Computed values

MgLaAg<sub>2</sub> in Fm-3m was studied in LAK, where its average volume per atom equals 25.4 Å³/atom.
Within PBEsol, Ba<sub>5</sub>Au<sub>2</sub>O<sub>8</sub> in I4/mmm is found to have an average volume per atom of 17.0 Å³/atom.
MgTiN<sub>2</sub> in R-3m was studied in HSE06, where its average volume per atom equals 9.7 Å³/atom.
Within TM, Hf<sub>4</sub>GaPb in I422 is found to have an average volume per atom of 20.9 Å³/atom.
B<sub>2</sub>PSb in P-4m2 was studied in PET-MAD-S 1.6 (machine-learned potential), where its average volume per atom equals 14.6 Å³/atom.
Within HSE06, CSi2Ge2 in Cm is found to have an average volume per atom of 16.7 Å³/atom.
W<sub>2</sub>GaC in P6<sub>3</sub>/mmc (1.5 GPa) was studied in PBEsol, where its average volume per atom equals 13.0 Å³/atom.
Within r²SCAN, AlNbO4 in Cmmm (+1% biaxial strain in the (100) plane) is found to have an average volume per atom of 10.5 Å³/atom.